When a neutral O-site vacancy (V_O) (site 3 of 4) in monoclinic ordered Hf0.5Ti0.5GeO4 (P2, monoclinic) (24-atom supercell, elemental reference states) is calculated with HSE06 hybrid DFT (remark: doubtful: it includes the strain energy of another functional's geometry), the formation energy is 4.0 eV. When A15 Mo3Sn (Pm-3n) is calculated with PBEsol+DMFT, the largest lasting moment of a d shell in the paramagnet is 0.092 μB, the largest instantaneous moment of a d shell is 1.768 μB and the mass enhancement of the quasiparticles is 1.120. We ran SOGGA on substitutional Y (Y_Au) in body-centered cubic Au (1/32 substitution) and found that its density of states within about 0.4 eV of the Fermi level is 0.275 states/eV per atom. We ran GGA-PBEsol on orthorhombic TaNbVW9 (Imm2, orthorhombic) and found that its longitudinal speed of sound in a polycrystal is 5.169 km/s, its transverse speed of sound in a polycrystal is 2.737 km/s and its elastic Debye temperature is 363.6 K. When the (11-20) rhombohedral Ir2PdNi surface (R-3m, rhombohedral) (t_film = 6.7 Å) is calculated with SOGGA, the density of states within about 0.2 eV of the Fermi level is 1.872 states/eV per atom. We ran SOGGA on the (100) monoclinic RuCoNi surface (C2/m, monoclinic) (t_film = 15.7 Å) (remark: doubtful: it includes the strain energy of another functional's geometry) and found that its surface energy is 2.8 J/m². We ran GGA-PBEsol on tetragonal Ga4NbVP2O16 (I-4, tetragonal) and found that its formation energy is -2.2 eV per atom. We ran r2SCAN meta-GGA on the (001) cubic WPt12 surface (Im-3, cubic) (t_film = 3.7 Å) and found that its work function is 5.4 eV. When the (110) tetragonal CaSc4Pd5 surface (P4/mmm, tetragonal) (t_film = 7.0 Å) is calculated with r2SCAN meta-GGA, the density of states within about 0.2 eV of the Fermi level is 0.606 states/eV per atom. We ran GGA-PBEsol on a neutral Sn-site vacancy (V_Sn) (5-fold site) in triclinic Pb2CdSn3S6 (P-1, triclinic) (36-atom supercell, elemental reference states) and found that its formation energy is 1.2 eV. We ran HSEsol on the (11-20) surface of Ga4AlP5 (R3m) (5.8 Å film) and found that its computed smallest direct gap is 1.217 eV. When the (100) surface of BaLaS2F (P4/nmm) (4.2 Å film) is calculated with r2SCAN+SOC, the surface energy is 0.6 J/m².